Calculated properties

When the attack of HF2⁻, accompanied by NH4⁺, that cleaves the Si–O bond of Si(OH)3-OSi(OH)3 (a molecular model of SiO2) in water (associative route in 1 M pre-associated etchant with 3 extra explicit solvent waters) is calculated with ωB97M-V/SMD//B3LYP-D4 (remark: this method missed its lab check), the Gibbs free energy of association of the separated reactants into the reactant complex at 25 °C is -1.3 kJ mol⁻¹, the Gibbs energy of activation Δ‡G for TS1 measured from the isolated reactants (formation of the Si-F bond, 25 °C) is 35.0 kJ mol⁻¹, the free energy of intermediate 1 (adduct) at 25 °C with respect to the separated reactants is 23.3 kJ mol⁻¹, the Gibbs free energy of the second intermediate (adduct) relative to the separated reactants at 25 °C is 34.7 kJ mol⁻¹, the G_rel of the 3rd TS (Si-O bond-breaking step, T = 25 °C, zero at isolated reactants) is 35.3 kJ mol⁻¹ and the G_rel of the product complex (25 °C, reference: infinitely separated reactants) is 5.3 kJ mol⁻¹.

When the aqueous oxidation of the Si-Si bond of SiH(OH)-SiH2 in the ring SiH(OH)(SiH2)3 (a cluster model of amorphous silicon) by peracetic acid (3 extra explicit H2O, [etchant] = 1 M, multistep oxidation pathway) is calculated with LC-ωPBE-D3(BJ)/SMD//B3LYP-D4 (remark: this method missed its lab check), the Gibbs free energy of association of the separated reactants into the reactant complex at 25 °C is 18.6 kJ mol⁻¹, the Gibbs energy of the addition intermediate at 25 °C measured from the isolated reactants is 69.7 kJ mol⁻¹, the relative Gibbs energy of TS2 at 25 °C (forming Si–O, breaking Si–Si and O–O, separated reactants = 0) is 85.9 kJ mol⁻¹ and the G_rel of the product complex (25 °C, reference: infinitely separated reactants) is -535.0 kJ mol⁻¹.

We ran PBE0-D3(BJ)/SMD//B3LYP-D4 on the aqueous cleavage of the Si-H bond of SiH-H on an edge of a ten-atom cage cut from silicon and capped with H, as on a (100) face (a cluster model of silicon) by HF2⁻ (3 extra explicit H2O, [etchant] = 1 M, associative pathway) (remark: this method missed its lab check) and found that its Gibbs free energy of association of the separated reactants into the reactant complex at 25 °C is 30.9 kJ mol⁻¹, its Gibbs energy of the addition intermediate at 25 °C measured from the isolated reactants is 56.5 kJ mol⁻¹, its Gibbs free energy ΔG at 25 °C of the second transition state, in which the Si–H bond breaks and hydrogen is transferred, referenced to infinitely separated reactants is 86.2 kJ mol⁻¹ and its G_rel of the product complex (25 °C, reference: infinitely separated reactants) is -21.1 kJ mol⁻¹.

We ran LC-ωPBE-D3(BJ)/SMD//B3LYP-D4 on the Si-O bond-breaking step in wet etching of SiO2 (modeled by the Si(OH)3-OSi(OH)3 cluster) by liquid water (associative mechanism, in pure water, 4 extra water molecules treated explicitly) (remark: this method missed its lab check) and found that its Gibbs free energy of association of the separated reactants into the reactant complex at 25 °C is 6.4 kJ mol⁻¹, its Gibbs energy of the addition intermediate at 25 °C measured from the isolated reactants is 78.5 kJ mol⁻¹ and its G_rel of the product complex (25 °C, reference: infinitely separated reactants) is 24.3 kJ mol⁻¹.